## fcc Rh symmetric tilt Σ5 (310)/[001] GB with Cu solute, substituting for Rh 0.6 Å from the boundary plane, one solute atom per 0.91 nm²
r²SCAN results
remark: this method missed its lab check
dopant or impurity segregation energy, bulk Rh substitutional site as zero (negative if trapped): -0.13 eV

## amorphous InGaZnO4 (cooled at 3 K/ps), O atom (bonded to 3 In and 1 Zn at 2.02 to 2.35 Å), defect-free, quenched sample 1
r²SCAN results
remark: such values missed their lab check; a learned potential made the glass
electric quadrupole coupling constant C_Q of the O-17 nucleus: -1.88 MHz
quadrupolar asymmetry: 0.18

## Mg-doped polar orthorhombic HfO2 (Pca2₁) with Mg on 6.25% of cation sites and charge-compensating vacancies on 3.12% of O sites, (001) film at 0% biaxial strain, one quasi-random Hf30Mg2O62 cell, single domain, axis 1 the long one and 3 along the polarization as counted from fluorite
DFT-LDA results
remark: not checked against measurements
C44: 78 GPa
C55: 85 GPa
C66: 112 GPa

## bare Ru(0001), surface Ru atom (bonded to H and 9 Ru, and to C of the adsorbate; 0.1 Å above the adsorbate-free surface's top heavy atom) beside the adsorbed product of the step NMe2* → MeN=CH2* + H* (earlier: NMe2 is adsorbed alone), coverage 0.99 per nm²
RPBE ΔSCF on r2SCAN+rVV10 geometries results
remark: its lab check passed, but had no case like this; the product may have lower forms
Ru 3d5/2 core-level binding energy (CLBE, Fermi-level reference, aligned to one measured peak): 279.75 eV
Ru 3d5/2 core-level shift with respect to the substrate line: -0.25 eV

## the reaction SiBr2I* → SiBr2* + I* on Si-terminated TaSi2(10-12)
harmonic transition-state theory on r2SCAN+rVV10//rev-vdW-DF2 results
remark: the same calculation in rev-vdW-DF2 missed its lab check on barriers
log10 of the rate constant of the forward reaction in s⁻¹ at 200 °C: 11.7
log10 of the rate constant of the forward reaction in s⁻¹ at 300 °C: 11.9
log10 of the rate constant of the forward reaction in s⁻¹ at 400 °C: 12.0

## gas-phase dissociative electron attachment e⁻ + Ga(CH2tBu)Cl2 → GaCl2⁻ + CH2tBu
PBE0-D3(BJ)//ωB97X-D3(BJ) results
remark: not checked against measurements
0 K thermochemical threshold energy: 0.06 eV

## β-gallia, carbon incorporated on the oxygen sublattice, charge +4, at a 4-fold site of Ga and a 3-fold site of O, C1 symmetry, atom: the defect's C, with 3 O as neighbours
r²SCAN results
remark: further local modes may be missing
largest principal self-force constant with all other atoms frozen: 70.9 eV/Å²
second-largest eigenvalue of the single-atom Hessian (all other atoms frozen): 68.0 eV/Å²
self-force constant along the softest principal axis with the rest of the lattice frozen: 20.8 eV/Å²

## a free-standing (101) film of 3 cation layers cut from tetragonal (P42/nmc) HfO2, indexed on a 3.6 × 3.6 × 5.2 Å cell, bare
one-shot HSE06 on r2SCAN+rVV10 orbitals and geometries results
remark: not checked against measurements
surface formation energy (mean of both faces): 1.19 J/m²
relative energy ΔE referenced to monoclinic P21/c bulk: 710.1 meV per cation
relative energy of the parent bulk polymorph, referenced to bulk monoclinic P21/c: 155.5 meV per cation

## gaseous [GaI3]2, name: gallium triiodide dimer
binary-encounter-Bethe (BEB) theory on Hartree-Fock orbitals with an ωB97M-V threshold results
remark: not checked against measurements
maximum total electron-impact ionization cross section: 34.2 Å²
electron impact energy at maximum σ_ion: 57 eV

## amorphous In-Ga-Zn-O (In:Ga:Zn = 1:1:2), Zn atom (neighbours O at 1.87, 1.89 and 1.90 Å; nearest metal Zn at 2.70 Å; 2.41 Å from the defect) at an O vacancy (charge +2; the missing O was bonded to 1 In, 1 Ga and 2 Zn; nearest metals Zn at 2.4 Å, In at 2.4 Å, Zn at 2.6 Å, Ga at 2.8 Å and Ga at 3.6 Å)
LAK on r2SCAN geometries results
remark: such values missed their lab check; a learned potential made the glass; includes a lasting rearrangement of the glass
C_Q (e²qQ/h) of ⁶⁷Zn: 53.1 MHz
quadrupolar asymmetry: 0.25

## Zn substituting for Al at the Σ3 (112)[1-10] symmetric tilt grain boundary in NiAl with the CsCl structure, one solute atom per 0.80 nm²
RPBE results
remark: not checked against measurements
Rice-Wang ΔW_sep per solute, most favorable free-surface site on either side of the fracture (< 0 embrittling): -0.26 eV

## amorphous In-Ga-Zn-O (In:Ga:Zn = 1:1:4), O atom (bonded to 1 In, 1 Ga and 1 Zn; 3.45 Å from the defect) at an O vacancy (charge +2; the missing O was bonded to 1 In and 3 Zn; nearest metals Zn at 2.0 Å, Zn at 2.3 Å, In at 2.4 Å, Zn at 2.6 Å and Zn at 3.3 Å)
r²SCAN results
remark: such values missed their lab check; a learned potential made the glass
electric quadrupole coupling constant C_Q of the O-17 nucleus: 4.81 MHz
quadrupolar asymmetry: 0.31

## amorphous Si3N4 with areal densities of 4.3 × 10¹⁴ NH2/cm² and 4.3 × 10¹⁴ NH/cm², Si atom (bonded to 3 Cl and Si, and to N of the surface) of intact adsorbed Si2Cl6, coverage 0.86 per nm²
HSE06 ΔSCF on r2SCAN+rVV10 geometries results
remark: not checked against measurements; one small patch, and a learned potential made the glass; the surface is metastable, as it has a lower form
ΔEB(Si 2p3/2) relative to Si coordinated by 3 Cl and one Si in Si2Cl6 gas: -2.53 eV

## decomposition of surface-bound CH3CH(CH2)OH to surface-bound CH3C(CH2)OH and hydrogen adatom on Mo(110)
optB88-vdW//rev-vdW-DF2 results
remark: the same calculation in rev-vdW-DF2 missed its lab check
forward activation barrier from the adsorbed reactant: 0.37 eV

## As2Se3 in the amorphous state, reaction As-As + H2O → As-OH + H-As of one molecule with one As-As bond, at one 2.52 Å bond picked for a low transition state, with the attacked As bonded to 2 Se and 1 As, and the leaving As to 2 Se and 1 As at angles of 86° and 96° to the bond
rev-vdW-DF2 on r2SCAN+rVV10 geometries results
remark: the same calculation in r2SCAN+rVV10 missed its lab check on reaction energies; a learned potential made the glass; other bonds change too; includes a lasting rearrangement of the glass
reaction energy relative to the gas-phase molecule and the pristine glass (negative = exothermic): 0.50 eV

## gas-phase reaction Ni(MeCp)2 + H2O → Ni(MeCp)(OH) + MeCpH
PBE0-D3(BJ) results
magnitude of the imaginary frequency at the transition state: 764 1/cm
O-H distance of the breaking bond at the TS: 1.401 Å
Ni-C distance of the breaking bond at the TS: 3.202 Å
dTS(C-H), forming bond: 1.259 Å
dTS(Ni-O), forming bond: 1.901 Å